Si8C7Ge in P3m1, trigonal / GFN1-xTB (tight binding) / density of states within about 0.4 eV of the Fermi level 0.149 states/eV per atom
MoTiTe4 in P21/m, monoclinic, ε_biax = -3% in the (001) plane / PBE+D3(BJ) / density of states within about 0.4 eV of the Fermi level 0.464 states/eV per atom / energy relative to the unstrained cell 16.63 meV/atom / mean in-plane stress, positive in tension -3.401 GPa
MoHfSi in Pnma, orthorhombic, ε_biax = +4.5% in the (001) plane / DFT-LDA (remark: doubtful: the average over energy may be far from the value at the Fermi level itself, and can even change the other way) / density of states within about 0.4 eV of the Fermi level 0.463 states/eV per atom
VCoNiSi3 in R3m / r2SCAN meta-GGA / density of states within about 0.4 eV of the Fermi level 0.497 states/eV per atom
Ti2TaNbSi8 in Cm / r²SCAN+rVV10 / density of states within about 0.4 eV of the Fermi level 0.364 states/eV per atom
ordered TaW0.5Mo0.5S4 in Pmm2, orthorhombic / DFT-LDA / density of states within about 0.4 eV of the Fermi level 0.412 states/eV per atom
VTi3Si8 in C222, orthorhombic, (001) plane strained biaxially by +2%, remaining dimensions unchanged / DFT (PBEsol) / density of states within about 0.4 eV of the Fermi level 0.358 states/eV per atom / energy relative to the unstrained cell 13.73 meV/atom / mean in-plane stress, positive in tension 7.779 GPa
ordered ZrS0.25Se1.5Te0.25 in P3m1, trigonal / rev-vdW-DF2 / density of states within about 0.4 eV of the Fermi level 0.160 states/eV per atom
Sn5CdO6 in Pm, monoclinic, P = 2.5 GPa / PBE+D3(BJ) / density of states within about 0.4 eV of the Fermi level 0.072 states/eV per atom
Pt3Co2Si10 in I4/mmm, tetragonal / DFT (PBEsol) / density of states within about 0.4 eV of the Fermi level 0.190 states/eV per atom
Re2WMoO12 in P4mm, +0.8% biaxial strain in the (001) plane / DFT (PBEsol) / density of states within about 0.4 eV of the Fermi level 0.160 states/eV per atom / mean in-plane stress, positive in tension 4.236 GPa
MnS2 in Fd-3m, +1.5% uniaxial strain along [111] / DFT (PBE) / density of states within about 0.4 eV of the Fermi level 0.344 states/eV per atom / spin polarisation near the Fermi level -13.25 % / largest spin moment on one atom 2.794 μB [measured: unstrained MnS2 (Pa-3): ordered moment = 5 μB (for Mn, 4.2 K)]